Computed values

Q: What does r2SCAN give for an ordered alloy with Ta on 1 of 16 W sites in W (space group Im-3m) (neutral W15Ta cell of symmetry Pm-3m)?
A: The lattice constant a_avg expressed for the parent unit cell is 3.174 Å.